DFT results

* Sr2Pd2FeRuGe4 (space group C222): PBEsol mean distance from Fe to its 4 nearest neighbours 2.396 Å
* ScBiS2 (space group C2/c): LDA (remark: without LO-TO splitting) top optical phonon 374 cm⁻¹
* SrSbBiO6 (space group P312): optPBE-vdW elastic Debye temperature 340.1 K
* KICl2 (space group R-3m), on the lattice of RbICl2: HSE06 theoretical band gap 3.28 eV
* MgLaAgSiGe (space group C2221): HISS+SOC density of states within about 0.4 eV of the Fermi level 0.326 states/eV per atom, energy of mixing from MgLaAgSi2 and MgLaAgGe2 in the I-4m2 structure 2.930 meV/atom
* HfRh2Cu (space group P4/mmm): HSE06 density of states within about 0.2 eV of the Fermi level 0.445 states/eV per atom, mean Fermi velocity 5.001 10⁵ m/s, shear modulus (Hill average) 92.28 GPa, Young's modulus (Hill average) 240.4 GPa, elastic constant C11 294.1 GPa, elastic constant C12 139.4 GPa
* Ti4CN3 (space group I4/mmm): r2SCAN resistivity at 300 K 15.9 μΩ cm
* zinc-blende SiGe (space group F-43m), +2.4% uniaxial strain along [001]: Tersoff (force field) lowest optical phonon at the zone centre (negative if imaginary) 430.0 cm⁻¹